Relaxed structures from a DFT study of these cases:
- an O vacancy with added H near the interface of amorphous HfO2 on monolayer WS2
- an O vacancy near the interface of amorphous HfO2 on monolayer WS2

They can include metastable forms and reference structures, such as a clean host or a free molecule. Learned potentials proposed many of the starting structures, and made any amorphous part.

A periodic cell (H9Hf46O95S32W16, charge +2, net moment 1 μB), relaxed in r2SCAN+rVV10:
198
Lattice="12.6808 0 0 0 10.9819 0 0 0 19.6542" pbc="T T T"
S 1.442 1.399 1.543
S 7.714 1.404 1.469
S 6.141 4.125 1.545
S 9.345 4.103 1.514
S 12.533 4.108 1.533
S 1.436 6.873 1.53
S 7.729 6.875 1.499
S 10.936 6.857 1.476
S 3.019 9.641 1.548
S 9.345 9.637 1.504
S 12.551 9.644 1.493
S 4.569 1.393 1.574
S 10.934 1.367 1.552
S 2.997 4.129 1.597
S 4.563 6.898 1.576
S 6.151 9.646 1.553
W 9.33 5.959 3.044
W 10.958 8.699 3.025
W 2.981 0.477 3.135
W 6.198 0.495 3.114
W 9.252 0.492 3.061
W 12.561 0.469 3.098
W 1.41 3.204 3.142
W 4.585 3.218 3.144
W 7.746 3.203 3.08
W 10.925 3.218 3.095
W 3.002 5.973 3.135
W 6.17 5.964 3.1
W 12.514 5.955 3.07
W 1.423 8.707 3.083
W 4.586 8.723 3.126
W 7.745 8.702 3.066
S 10.869 1.36 4.627
S 9.334 4.141 4.639
S 7.772 6.884 4.632
S 10.903 6.873 4.584
S 9.361 9.595 4.571
S 12.518 9.604 4.61
S 1.415 1.381 4.728
S 4.588 1.378 4.698
S 7.758 1.417 4.699
S 3.001 4.145 4.717
S 6.195 4.14 4.672
S 12.491 4.151 4.663
S 1.395 6.884 4.663
S 4.607 6.888 4.682
S 2.991 9.609 4.679
S 6.195 9.626 4.678
H 11.357 7.895 6.555
H 8.837 9.938 6.694
H 2.403 2.725 6.806
H 8.87 3.448 7.134
O 12.049 7.826 7.229
O 11.766 10.707 7.198
O 11.841 2.499 7.303
Hf 10.469 1.143 7.383
H 6.167 5.483 7.381
O 8.997 10.608 7.372
O 6.666 6.295 7.561
O 3.406 6.62 7.621
O 2.491 2.66 7.776
O 8.805 2.885 7.928
O 5.131 3.955 7.922
O 4.212 9.881 7.915
O 1.223 4.842 8.044
O 1.833 9.943 7.983
Hf 3.37 4.798 8.241
O 5.038 1.197 8.277
Hf 2.99 0.608 8.393
Hf 12.529 6.215 8.399
O 11.201 4.782 8.53
Hf 12.579 9.512 8.47
Hf 3.159 8.291 8.627
O 7.457 8.929 8.596
Hf 6.496 2.684 8.668
Hf 0.259 3.091 8.783
Hf 5.959 10.3 8.8
O 1.145 7.718 9.019
O 7.423 0.743 9.221
O 0.995 1.259 9.315
Hf 7.124 6.961 9.301
O 10.385 0.68 9.351
O 9.119 6.347 9.43
Hf 9.073 9.968 9.421
O 5.142 7.911 9.523
O 10.7 8.786 9.464
O 7.388 4.46 9.622
Hf 9.527 4.325 9.686
O 3.593 5.219 10.187
O 3.145 0.259 10.312
O 11.344 3.078 10.395
O 12.227 6.458 10.412
O 0.415 9.804 10.444
O 5.92 2.552 10.554
O 1.089 3.784 10.554
O 2.955 8.248 10.723
O 5.762 10.537 10.736
O 8.663 2.705 10.923
O 8.445 8.468 10.892
Hf 10.171 7.263 11.006
O 6.385 6.224 11.153
Hf 0.808 7.977 11.223
Hf 1.16 0.601 11.26
Hf 10.319 1.526 11.256
Hf 4.492 6.922 11.292
O 8.857 10.922 11.28
Hf 7.076 1.051 11.413
O 10.294 5.211 11.409
Hf 6.748 4.176 11.643
Hf 2.785 4.031 11.775
Hf 12.27 4.662 11.771
Hf 4.031 10.209 11.885
O 1.481 5.591 12.099
O 11.605 8.205 12.126
O 12.048 0.817 12.207
O 2.029 2.174 12.345
O 4.846 4.225 12.415
O 5.132 8.56 12.445
O 2.085 10.29 12.514
Hf 8.252 9.279 12.791
O 4.611 0.655 12.999
O 6.913 2.427 13.002
O 8.163 4.703 13.041
O 9.293 7.366 13.024
O 1.468 7.951 13.079
O 9.796 1.722 13.232
O 3.713 6.543 13.173
O 7.121 10.864 13.161
O 12.382 3.549 13.403
O 9.948 9.838 13.52
O 12.164 6.139 13.706
O 2.719 4.121 13.819
Hf 1.755 6.159 14.123
Hf 11.045 7.968 14.123
Hf 11.138 0.411 14.168
O 6.006 5.971 14.249
Hf 1.362 2.558 14.303
Hf 8.548 3.041 14.298
Hf 8.049 6.299 14.437
Hf 5.009 7.763 14.358
O 7.168 8.32 14.38
Hf 1.593 9.5 14.444
Hf 5.917 0.912 14.481
O 12.236 9.648 14.525
Hf 4.634 4.517 14.568
O 1.77 0.55 14.78
O 3.538 9.097 14.872
O 4.759 2.502 15.165
O 9.992 6.194 15.19
Hf 11.554 4.809 15.278
O 12.444 1.744 15.4
O 0.922 4.603 15.438
O 1.269 7.605 15.447
O 7.525 1.814 15.536
O 10.206 3.27 15.454
O 7.808 4.54 15.529
O 3.434 5.921 15.549
O 5.695 10.321 15.666
O 10.165 0.564 15.833
O 9.963 8.721 15.889
O 2.249 2.618 16.211
O 5.24 7.835 16.384
O 11.967 6.545 16.521
O 7.848 6.952 16.492
O 5.277 4.518 16.634
Hf 7.06 8.907 16.642
O 1.629 9.684 16.72
Hf 1.278 0.723 16.831
Hf 3.89 9.524 16.897
Hf 11.213 2.091 17.101
O 8.072 10.55 17.12
Hf 4.231 2.47 17.16
O 11.792 4.086 17.239
Hf 10.146 7.136 17.172
O 3.341 0.546 17.371
Hf 1.203 4.014 17.406
Hf 7.211 5.087 17.367
Hf 0.796 7.761 17.353
Hf 10.233 10.2 17.397
O 12.049 0.13 17.451
Hf 7.743 1.568 17.533
Hf 3.795 6.019 17.537
O 5.806 1.586 17.943
O 1.614 5.956 17.93
O 3.06 7.936 17.855
O 11.568 8.491 17.996
O 0.519 2.221 18.085
O 7.855 3.448 18.136
O 3.246 4.028 18.103
O 9.731 1.26 18.224
O 5.646 9.471 18.166
O 9.143 5.684 18.27
O 8.895 8.547 18.258
O 5.686 6.094 18.538
H 5.826 10.318 18.602
H 9.514 4.93 18.746
H 5.856 6.776 19.2
H 8.784 8.445 19.212

A periodic cell (H9Hf46O95S32W16, charge +1), relaxed in r2SCAN+rVV10:
198
Lattice="12.6808 0 0 0 10.9819 0 0 0 19.6542" pbc="T T T"
S 7.711 1.459 1.337
S 6.166 4.176 1.547
S 9.35 4.155 1.518
S 12.541 4.156 1.542
S 1.447 6.918 1.532
S 10.947 6.907 1.465
S 7.748 6.953 1.484
S 3.03 9.698 1.545
S 9.376 9.734 1.506
S 12.579 9.691 1.49
S 4.589 1.447 1.59
S 10.928 1.413 1.575
S 1.448 1.458 1.557
S 3.009 4.183 1.601
S 4.575 6.956 1.57
S 6.163 9.732 1.554
W 9.331 6.034 3.038
W 11.002 8.743 3.021
W 2.983 0.522 3.141
W 12.576 0.496 3.105
W 6.293 0.609 3.109
W 9.159 0.63 3.063
W 7.76 3.166 3.072
W 4.599 3.282 3.145
W 10.936 3.274 3.102
W 3.015 6.022 3.139
W 6.2 6.042 3.085
W 12.519 6.007 3.074
W 1.442 8.755 3.082
W 4.588 8.784 3.12
W 7.768 8.778 3.051
W 1.423 3.266 3.158
S 9.383 9.693 4.545
S 10.874 1.402 4.626
S 6.229 4.2 4.648
S 9.328 4.197 4.632
S 10.906 6.926 4.587
S 7.789 6.968 4.623
S 12.542 9.643 4.614
S 1.418 1.432 4.733
S 4.616 1.434 4.691
S 3.022 4.204 4.732
S 12.495 4.206 4.674
S 1.407 6.933 4.666
S 4.632 6.947 4.673
S 3.005 9.659 4.681
S 6.215 9.706 4.663
S 7.756 1.498 4.823
H 11.333 7.949 6.552
H 8.876 10.016 6.65
H 5.964 6.576 6.91
H 4.795 3.003 7.062
H 8.864 3.392 7.133
O 12.023 7.866 7.227
O 11.846 10.752 7.198
Hf 10.55 1.175 7.37
O 11.879 2.577 7.404
O 9.081 10.622 7.376
O 3.426 6.625 7.619
O 5.124 3.701 7.659
O 6.46 6.234 7.662
O 8.845 2.846 7.943
O 4.213 9.867 7.862
O 1.267 4.883 7.996
O 1.844 9.933 7.976
O 2.592 2.687 8.097
Hf 3.342 4.759 8.165
O 5.102 1.147 8.266
Hf 12.48 6.19 8.324
Hf 3.021 0.634 8.384
O 11.024 4.923 8.408
O 7.463 8.933 8.525
Hf 12.597 9.524 8.482
Hf 3.12 8.303 8.592
Hf 6.65 2.548 8.708
Hf 0.595 2.972 8.681
Hf 5.923 10.225 8.82
O 1.111 7.704 8.976
O 7.449 0.69 9.214
O 0.963 1.09 9.297
Hf 7.1 7.011 9.302
O 10.402 0.668 9.351
O 9.029 6.347 9.428
Hf 9.069 9.982 9.392
O 5.157 8.037 9.543
O 10.679 8.78 9.466
Hf 9.517 4.334 9.639
O 7.35 4.381 9.571
O 3.612 5.145 10.105
O 3.176 0.224 10.301
O 12.196 6.402 10.344
O 11.24 3.139 10.414
O 5.924 2.491 10.546
O 1.02 3.718 10.522
O 0.418 9.732 10.476
O 2.919 8.173 10.68
O 5.802 10.525 10.768
O 8.595 2.65 10.903
O 8.381 8.455 10.859
Hf 10.134 7.266 10.967
O 6.345 6.185 11.1
Hf 10.315 1.538 11.227
Hf 0.792 7.876 11.183
Hf 1.161 0.529 11.258
Hf 4.462 6.912 11.257
O 8.851 10.895 11.279
O 10.244 5.239 11.386
Hf 7.093 1.031 11.464
Hf 6.733 4.143 11.611
Hf 2.76 3.996 11.717
Hf 12.208 4.628 11.707
Hf 4.061 10.208 11.89
O 1.454 5.571 12.019
O 11.592 8.138 12.1
O 12.045 0.808 12.18
O 2.022 2.146 12.307
O 4.818 4.17 12.369
O 5.108 8.522 12.431
O 2.122 10.27 12.515
Hf 8.232 9.256 12.772
O 4.641 0.637 13.012
O 6.888 2.415 13.026
O 8.143 4.673 13.018
O 9.26 7.355 12.997
O 1.46 7.931 13.041
O 3.691 6.5 13.108
O 9.779 1.708 13.213
O 7.147 10.854 13.215
O 12.364 3.545 13.368
O 9.943 9.804 13.485
O 12.163 6.129 13.692
O 2.688 4.107 13.764
Hf 11.119 0.384 14.134
Hf 1.724 6.133 14.071
Hf 11.026 7.942 14.098
O 5.988 5.925 14.194
Hf 1.334 2.541 14.263
Hf 8.528 3.017 14.307
Hf 4.974 7.705 14.342
Hf 8.027 6.277 14.408
O 7.13 8.287 14.354
Hf 1.587 9.472 14.418
Hf 5.925 0.896 14.521
Hf 4.61 4.48 14.52
O 12.226 9.617 14.492
O 1.74 0.53 14.745
O 3.538 9.084 14.851
O 4.735 2.482 15.142
Hf 11.541 4.795 15.248
O 9.974 6.174 15.155
O 12.422 1.733 15.362
O 10.197 3.257 15.434
O 0.911 4.59 15.407
O 1.276 7.577 15.415
O 7.792 4.529 15.51
O 3.437 5.924 15.484
O 7.518 1.803 15.575
O 5.674 10.309 15.703
O 10.154 0.538 15.799
O 9.934 8.701 15.864
O 2.225 2.604 16.171
O 5.224 7.799 16.355
O 11.95 6.543 16.476
O 7.833 6.931 16.469
O 5.256 4.509 16.589
Hf 7.048 8.88 16.642
O 1.619 9.667 16.683
Hf 1.258 0.707 16.794
Hf 3.885 9.516 16.88
Hf 11.195 2.078 17.07
Hf 4.202 2.468 17.138
O 8.055 10.533 17.099
O 11.777 4.08 17.209
Hf 10.131 7.122 17.15
O 3.319 0.532 17.339
Hf 0.784 7.749 17.317
O 12.039 0.112 17.408
Hf 1.184 4.002 17.376
Hf 7.193 5.072 17.35
Hf 10.217 10.188 17.375
Hf 3.783 6.014 17.491
Hf 7.711 1.538 17.599
O 3.043 7.923 17.82
O 5.762 1.607 17.93
O 1.597 5.947 17.884
O 0.499 2.207 18.045
O 11.554 8.478 17.96
O 7.862 3.436 18.098
O 3.222 4.027 18.064
O 9.732 1.233 18.196
O 8.886 8.534 18.242
O 5.637 9.362 18.171
O 9.118 5.679 18.25
O 5.656 6.06 18.512
H 9.48 4.957 18.782
H 5.833 10.082 18.787
H 5.804 6.691 19.23
H 8.789 8.457 19.201

A periodic cell (H9Hf46O95S32W16, charge +3), relaxed in r2SCAN+rVV10:
198
Lattice="12.6808 0 0 0 10.9819 0 0 0 19.6542" pbc="T T T"
S 1.415 1.404 1.541
S 4.556 1.411 1.541
S 7.714 1.401 1.488
S 10.932 1.403 1.51
S 6.131 4.14 1.518
S 9.33 4.122 1.492
S 12.521 4.129 1.508
S 1.42 6.889 1.508
S 7.716 6.885 1.48
S 10.921 6.871 1.458
S 3.003 9.654 1.521
S 6.139 9.651 1.529
S 9.331 9.653 1.478
S 12.53 9.655 1.471
S 2.984 4.144 1.568
S 4.545 6.905 1.551
W 9.314 0.49 3.037
W 9.315 5.972 3.026
W 7.737 8.715 3.044
W 10.935 8.715 3.006
W 2.987 0.485 3.109
W 6.152 0.489 3.091
W 12.505 0.474 3.082
W 1.398 3.228 3.115
W 4.574 3.231 3.116
W 7.736 3.231 3.057
W 10.917 3.238 3.071
W 2.982 5.984 3.112
W 6.153 5.977 3.077
W 12.503 5.972 3.051
W 1.409 8.721 3.061
W 4.572 8.73 3.101
S 7.749 1.407 4.629
S 10.876 1.389 4.608
S 6.179 4.153 4.649
S 9.32 4.159 4.616
S 12.481 4.167 4.644
S 1.382 6.9 4.643
S 7.755 6.895 4.611
S 10.889 6.886 4.565
S 9.347 9.611 4.554
S 12.498 9.61 4.594
S 1.39 1.385 4.675
S 4.575 1.396 4.675
S 2.989 4.156 4.69
S 4.587 6.896 4.66
S 2.977 9.624 4.657
S 6.181 9.632 4.652
H 11.302 7.885 6.608
H 8.813 9.939 6.707
H 2.412 2.727 6.8
H 8.89 3.436 7.138
O 12.048 7.804 7.217
O 11.774 10.682 7.178
O 11.87 2.475 7.283
Hf 10.493 1.125 7.423
H 6.173 5.452 7.411
O 9.008 10.621 7.359
O 6.666 6.276 7.557
O 3.426 6.605 7.624
O 2.505 2.643 7.765
O 8.822 2.842 7.909
O 5.141 3.93 7.917
O 4.216 9.868 7.891
O 1.237 4.831 8.032
O 1.837 9.935 7.973
O 5.05 1.168 8.283
Hf 3.384 4.785 8.252
Hf 3 0.593 8.4
Hf 12.537 6.197 8.399
O 11.214 4.755 8.524
Hf 12.583 9.494 8.47
Hf 3.163 8.284 8.618
O 7.477 8.915 8.571
Hf 6.504 2.652 8.673
Hf 0.272 3.08 8.781
Hf 5.951 10.254 8.822
O 1.147 7.71 9.002
O 7.434 0.706 9.225
O 1.012 1.249 9.315
Hf 7.143 6.95 9.293
O 10.422 0.651 9.362
O 9.13 6.33 9.423
Hf 9.074 9.955 9.422
O 5.167 7.951 9.519
O 10.703 8.77 9.453
O 7.408 4.429 9.612
Hf 9.541 4.305 9.693
O 3.613 5.209 10.19
O 3.158 0.233 10.314
O 11.361 3.056 10.394
O 12.238 6.444 10.407
O 0.421 9.791 10.438
O 1.109 3.776 10.542
O 5.933 2.531 10.555
O 2.959 8.228 10.709
O 5.772 10.527 10.755
O 8.682 2.682 10.921
O 8.448 8.454 10.882
Hf 10.181 7.249 11.001
O 6.388 6.206 11.127
Hf 0.816 7.965 11.22
Hf 1.171 0.586 11.262
Hf 10.338 1.508 11.271
Hf 4.503 6.925 11.282
O 8.879 10.904 11.282
Hf 7.096 1.034 11.416
O 10.307 5.195 11.402
Hf 6.757 4.16 11.638
Hf 2.802 4.018 11.776
Hf 12.285 4.646 11.77
Hf 4.043 10.2 11.901
O 1.49 5.572 12.097
O 11.612 8.192 12.122
O 12.065 0.797 12.219
O 2.037 2.162 12.34
O 4.861 4.192 12.417
O 5.138 8.544 12.45
O 2.091 10.273 12.512
Hf 8.262 9.262 12.789
O 4.611 0.649 13.011
O 6.928 2.412 13
O 8.174 4.688 13.033
O 9.3 7.35 13.016
O 3.722 6.519 13.148
O 1.477 7.935 13.073
O 9.811 1.704 13.238
O 7.132 10.848 13.16
O 12.39 3.532 13.403
O 9.957 9.819 13.524
O 12.173 6.122 13.695
O 2.733 4.103 13.82
Hf 1.767 6.142 14.115
Hf 11.055 7.949 14.119
Hf 11.149 0.388 14.176
O 6.018 5.947 14.237
Hf 1.372 2.54 14.3
Hf 8.562 3.03 14.292
Hf 8.056 6.284 14.431
Hf 5.007 7.73 14.356
O 7.173 8.304 14.376
Hf 1.604 9.484 14.442
Hf 5.931 0.899 14.478
O 12.245 9.625 14.534
Hf 4.65 4.49 14.561
O 1.777 0.533 14.78
O 3.553 9.087 14.865
O 4.776 2.486 15.172
O 10.001 6.177 15.181
Hf 11.566 4.793 15.268
O 12.456 1.728 15.406
O 0.935 4.59 15.433
O 1.296 7.588 15.442
O 7.54 1.801 15.531
O 10.217 3.256 15.456
O 7.817 4.524 15.526
O 3.463 5.922 15.53
O 5.71 10.316 15.673
O 10.173 0.551 15.841
O 9.961 8.71 15.891
O 2.261 2.601 16.21
O 5.254 7.822 16.38
O 11.979 6.543 16.496
O 7.855 6.936 16.486
O 5.286 4.504 16.638
Hf 7.076 8.898 16.621
O 1.641 9.669 16.718
Hf 1.287 0.707 16.831
Hf 3.904 9.511 16.89
Hf 11.223 2.081 17.101
O 8.083 10.537 17.139
Hf 4.244 2.452 17.162
O 11.803 4.079 17.238
Hf 10.156 7.118 17.159
Hf 0.807 7.747 17.341
O 3.351 0.531 17.378
Hf 1.215 4 17.399
Hf 7.215 5.075 17.359
Hf 10.243 10.184 17.399
O 12.058 0.118 17.462
Hf 7.758 1.56 17.519
Hf 3.807 6.007 17.523
O 1.625 5.944 17.925
O 3.078 7.923 17.856
O 5.823 1.569 17.952
O 11.578 8.47 17.997
O 0.531 2.211 18.091
O 7.854 3.439 18.148
O 3.259 4.014 18.102
O 9.739 1.258 18.234
O 5.663 9.456 18.163
O 9.153 5.672 18.269
O 8.906 8.523 18.257
O 5.695 6.103 18.537
H 5.848 10.324 18.554
H 9.532 4.892 18.695
H 5.87 6.879 19.083
H 8.77 8.365 19.197

A periodic cell (H9Hf46O95S32W16, charge +3), relaxed in r2SCAN+rVV10:
198
Lattice="12.6808 0 0 0 10.9819 0 0 0 19.6542" pbc="T T T"
S 7.742 1.453 1.502
S 10.959 1.458 1.522
S 6.157 4.191 1.532
S 9.356 4.174 1.504
S 12.55 4.181 1.522
S 1.449 6.941 1.52
S 7.742 6.935 1.488
S 10.948 6.922 1.466
S 3.029 9.708 1.534
S 6.163 9.707 1.538
S 9.358 9.708 1.484
S 12.558 9.709 1.482
S 1.445 1.46 1.555
S 4.581 1.465 1.556
S 3.013 4.197 1.581
S 4.573 6.958 1.562
W 9.343 6.025 3.035
W 7.762 8.768 3.049
W 10.962 8.766 3.014
W 3.013 0.538 3.124
W 6.178 0.542 3.104
W 9.342 0.544 3.05
W 12.534 0.529 3.093
W 1.429 3.281 3.132
W 4.599 3.285 3.132
W 7.763 3.283 3.071
W 10.943 3.292 3.082
W 3.011 6.034 3.126
W 6.18 6.03 3.089
W 12.53 6.027 3.061
W 1.436 8.774 3.074
W 4.599 8.783 3.112
S 10.908 1.446 4.626
S 7.775 1.458 4.642
S 9.346 4.214 4.628
S 10.916 6.939 4.576
S 7.782 6.95 4.62
S 9.372 9.659 4.558
S 12.522 9.665 4.605
S 1.415 1.44 4.692
S 4.602 1.449 4.69
S 3.016 4.21 4.711
S 6.206 4.208 4.662
S 12.51 4.223 4.654
S 4.614 6.949 4.673
S 1.409 6.952 4.655
S 3.004 9.675 4.669
S 6.208 9.684 4.661
H 11.281 8.027 6.641
H 8.864 9.952 6.686
H 8.813 3.433 7.115
O 12.044 7.925 7.224
O 11.88 10.862 7.204
Hf 10.466 1.124 7.449
O 11.731 2.748 7.438
H 6.168 5.418 7.378
O 9.062 10.616 7.358
O 6.65 6.252 7.519
H 11.311 3.693 7.583
O 3.396 6.544 7.623
O 8.786 2.829 7.879
O 5.19 3.894 7.867
O 4.244 9.827 7.866
O 1.875 9.911 7.938
O 1.185 4.829 8.023
O 2.574 2.644 8.175
Hf 3.401 4.669 8.213
O 5.098 1.123 8.251
O 10.95 4.927 8.256
Hf 12.484 6.209 8.317
Hf 3.062 0.596 8.386
Hf 12.648 9.581 8.508
Hf 3.153 8.239 8.568
O 7.501 8.891 8.554
Hf 6.525 2.617 8.656
Hf 0.623 2.931 8.792
Hf 5.962 10.203 8.81
O 1.111 7.707 8.958
O 7.454 0.666 9.219
O 0.872 1.009 9.28
Hf 7.099 6.924 9.261
O 10.407 0.67 9.363
O 9.075 6.373 9.445
Hf 9.062 9.957 9.448
O 5.17 7.938 9.503
O 10.704 8.803 9.474
O 7.395 4.432 9.587
Hf 9.503 4.358 9.665
O 3.61 5.129 10.166
O 3.156 0.227 10.302
O 12.204 6.355 10.316
O 11.288 3.144 10.351
O 5.932 2.508 10.534
O 0.452 9.702 10.495
O 1.068 3.639 10.569
O 2.94 8.158 10.66
O 5.785 10.499 10.745
O 8.638 2.691 10.913
O 8.432 8.485 10.902
Hf 10.151 7.27 10.989
O 6.362 6.172 11.111
Hf 0.822 7.836 11.178
Hf 1.171 0.513 11.281
Hf 10.328 1.565 11.253
Hf 4.476 6.883 11.252
O 8.889 10.929 11.295
Hf 7.092 1.019 11.415
O 10.265 5.223 11.395
Hf 6.755 4.135 11.624
Hf 12.232 4.612 11.742
Hf 2.816 3.962 11.764
Hf 4.062 10.185 11.883
O 1.463 5.534 12.026
O 11.632 8.104 12.104
O 12.055 0.798 12.184
O 2.055 2.111 12.343
O 4.853 4.133 12.414
O 5.104 8.505 12.434
O 2.127 10.252 12.523
Hf 8.257 9.255 12.804
O 4.631 0.635 12.986
O 6.924 2.394 12.999
O 8.164 4.671 13.029
O 9.288 7.343 13.015
O 1.488 7.903 13.038
O 3.709 6.461 13.115
O 9.818 1.715 13.228
O 7.131 10.836 13.169
O 12.376 3.501 13.373
O 9.974 9.796 13.497
O 12.175 6.087 13.689
O 2.711 4.084 13.796
Hf 11.144 0.371 14.149
Hf 1.744 6.108 14.077
Hf 11.054 7.918 14.104
O 6.008 5.913 14.221
Hf 1.36 2.511 14.285
Hf 8.55 3.015 14.289
Hf 4.982 7.687 14.339
Hf 8.045 6.266 14.422
O 7.149 8.281 14.368
Hf 1.6 9.447 14.422
Hf 5.923 0.881 14.48
Hf 4.636 4.463 14.546
O 12.244 9.6 14.504
O 1.759 0.502 14.767
O 3.547 9.056 14.858
O 4.758 2.461 15.162
O 9.992 6.152 15.166
Hf 11.556 4.766 15.264
O 12.443 1.708 15.388
O 0.924 4.556 15.417
O 1.282 7.552 15.414
O 7.529 1.785 15.529
O 10.204 3.234 15.459
O 7.81 4.509 15.523
O 3.453 5.906 15.502
O 5.691 10.302 15.677
O 10.167 0.523 15.815
O 9.956 8.684 15.872
O 2.252 2.571 16.193
O 5.241 7.793 16.364
O 11.968 6.513 16.482
O 7.846 6.919 16.479
O 5.274 4.484 16.622
Hf 7.057 8.873 16.611
O 1.632 9.637 16.698
Hf 1.276 0.677 16.814
Hf 3.893 9.485 16.879
Hf 11.213 2.055 17.086
Hf 10.146 7.097 17.146
O 8.071 10.512 17.119
Hf 4.23 2.423 17.154
O 11.796 4.053 17.231
Hf 0.8 7.718 17.319
O 12.048 0.091 17.441
O 3.337 0.503 17.369
Hf 1.207 3.97 17.384
Hf 7.203 5.054 17.354
Hf 10.233 10.16 17.378
Hf 7.746 1.535 17.515
Hf 3.795 5.982 17.502
O 3.066 7.896 17.841
O 5.811 1.546 17.945
O 1.616 5.915 17.904
O 11.576 8.445 17.977
O 0.522 2.181 18.074
O 7.843 3.417 18.139
O 3.248 3.986 18.088
O 9.73 1.228 18.217
O 5.651 9.412 18.161
O 9.142 5.654 18.261
O 8.91 8.508 18.252
O 5.675 6.077 18.53
H 5.838 10.272 18.57
H 9.521 4.877 18.69
H 5.842 6.851 19.083
H 8.78 8.34 19.192

A periodic cell (H9Hf46O95S32W16, charge +3), relaxed in r2SCAN+rVV10:
198
Lattice="12.6808 0 0 0 10.9819 0 0 0 19.6542" pbc="T T T"
S 7.769 1.412 1.504
S 10.989 1.413 1.527
S 9.386 4.132 1.504
S 12.582 4.138 1.529
S 6.182 4.154 1.536
S 1.478 6.899 1.53
S 7.768 6.897 1.495
S 10.978 6.882 1.472
S 3.057 9.667 1.545
S 6.192 9.663 1.546
S 9.387 9.664 1.492
S 12.588 9.666 1.491
S 1.472 1.418 1.566
S 4.607 1.424 1.571
S 3.039 4.156 1.592
S 4.599 6.918 1.574
W 9.37 5.983 3.037
W 10.99 8.726 3.023
W 3.036 0.494 3.137
W 6.211 0.499 3.109
W 9.37 0.502 3.054
W 12.561 0.486 3.103
W 1.456 3.239 3.144
W 7.791 3.243 3.07
W 10.972 3.249 3.086
W 4.629 3.25 3.141
W 3.038 5.993 3.136
W 6.209 5.99 3.096
W 12.558 5.982 3.069
W 1.464 8.731 3.083
W 4.627 8.742 3.123
W 7.793 8.727 3.06
S 7.806 1.422 4.644
S 10.931 1.404 4.627
S 9.376 4.171 4.629
S 7.814 6.907 4.626
S 10.941 6.896 4.578
S 9.403 9.622 4.572
S 12.551 9.62 4.615
S 1.44 1.397 4.705
S 4.633 1.408 4.692
S 3.044 4.17 4.722
S 6.24 4.169 4.667
S 12.533 4.178 4.664
S 1.434 6.91 4.665
S 4.643 6.907 4.682
S 3.03 9.631 4.681
S 6.238 9.643 4.671
H 11.232 7.874 6.667
H 8.867 10.011 6.693
H 5.043 1.283 7.062
H 8.934 3.475 7.153
O 12.001 7.798 7.246
O 11.759 10.677 7.188
O 11.921 2.508 7.329
H 6.195 5.458 7.378
O 9.002 10.69 7.365
Hf 10.544 1.16 7.452
O 6.684 6.281 7.543
O 3.453 6.565 7.649
O 8.841 2.878 7.918
O 5.259 3.897 7.867
O 1.792 9.909 7.928
O 4.177 9.911 7.927
O 5.136 1.189 8.03
O 1.286 4.866 7.971
O 2.57 2.662 8.128
Hf 3.442 4.671 8.207
Hf 2.85 0.601 8.427
Hf 12.536 6.163 8.377
O 11.161 4.79 8.492
O 7.494 8.896 8.536
Hf 12.557 9.483 8.489
Hf 3.137 8.257 8.576
Hf 6.671 2.746 8.7
Hf 0.551 3.026 8.677
Hf 5.949 10.145 8.813
O 1.131 7.7 8.983
O 7.369 0.686 9.209
O 0.906 1.093 9.286
Hf 7.153 6.926 9.292
O 10.4 0.671 9.382
O 9.136 6.362 9.415
Hf 9.055 9.987 9.415
O 5.19 7.994 9.499
O 10.677 8.807 9.47
O 7.422 4.482 9.613
Hf 9.582 4.34 9.711
O 3.618 5.145 10.161
O 3.138 0.27 10.314
O 12.217 6.426 10.386
O 5.905 2.542 10.502
O 11.243 3.116 10.486
O 1.02 3.719 10.535
O 0.417 9.742 10.46
O 2.948 8.203 10.667
O 5.721 10.526 10.722
O 8.586 2.66 10.88
O 8.411 8.465 10.874
Hf 10.161 7.285 10.995
O 6.359 6.194 11.118
Hf 0.81 7.908 11.206
Hf 1.12 0.556 11.275
Hf 10.289 1.532 11.278
Hf 4.475 6.911 11.252
O 8.822 10.91 11.277
Hf 7.039 1.028 11.404
O 10.267 5.252 11.431
Hf 6.731 4.15 11.646
Hf 2.769 3.992 11.74
Hf 12.23 4.631 11.754
Hf 4.016 10.196 11.892
O 1.462 5.555 12.053
O 11.61 8.171 12.124
O 12.021 0.79 12.213
O 1.997 2.147 12.33
O 4.833 4.153 12.411
O 5.101 8.533 12.431
O 2.073 10.27 12.509
Hf 8.231 9.265 12.782
O 4.6 0.654 12.98
O 6.897 2.407 12.993
O 8.151 4.679 13.03
O 9.27 7.362 13.014
O 3.707 6.49 13.107
O 1.485 7.924 13.056
O 9.774 1.709 13.244
O 7.092 10.841 13.154
O 12.358 3.539 13.41
O 9.932 9.821 13.508
O 12.166 6.127 13.705
O 2.698 4.097 13.792
Hf 1.736 6.127 14.09
Hf 11.029 7.941 14.113
Hf 11.118 0.381 14.173
O 5.995 5.93 14.216
Hf 1.34 2.538 14.291
Hf 8.532 3.028 14.299
Hf 4.972 7.708 14.337
Hf 8.03 6.284 14.424
O 7.135 8.298 14.365
Hf 1.579 9.471 14.434
Hf 5.901 0.896 14.474
Hf 4.617 4.478 14.538
O 12.22 9.618 14.525
O 1.744 0.525 14.768
O 3.534 9.085 14.847
O 4.741 2.478 15.161
O 9.977 6.171 15.17
Hf 11.546 4.786 15.264
O 12.426 1.724 15.4
O 0.917 4.584 15.431
O 1.275 7.575 15.427
O 7.505 1.796 15.528
O 10.186 3.254 15.46
O 7.791 4.526 15.523
O 3.444 5.929 15.498
O 5.679 10.322 15.677
O 10.142 0.547 15.838
O 9.933 8.707 15.885
O 2.234 2.593 16.201
O 5.226 7.814 16.361
O 11.953 6.536 16.49
O 7.828 6.934 16.478
O 5.257 4.501 16.62
Hf 7.045 8.892 16.611
O 1.617 9.661 16.702
Hf 1.259 0.701 16.82
Hf 3.879 9.507 16.877
Hf 11.196 2.075 17.098
O 8.053 10.53 17.135
Hf 4.216 2.446 17.154
O 11.78 4.073 17.233
Hf 10.13 7.115 17.152
Hf 0.784 7.739 17.326
O 3.325 0.524 17.369
Hf 1.191 3.992 17.394
Hf 7.186 5.071 17.354
Hf 10.216 10.178 17.397
O 12.031 0.11 17.452
Hf 7.73 1.552 17.518
Hf 3.781 6.003 17.499
O 3.054 7.918 17.841
O 1.603 5.939 17.911
O 5.795 1.57 17.95
O 11.554 8.466 17.988
O 0.506 2.201 18.085
O 7.83 3.435 18.139
O 3.234 4.01 18.09
O 9.713 1.249 18.233
O 5.635 9.431 18.16
O 9.124 5.671 18.264
O 8.884 8.52 18.258
O 5.66 6.098 18.528
H 5.825 10.29 18.57
H 9.502 4.893 18.693
H 5.828 6.878 19.072
H 8.749 8.347 19.196
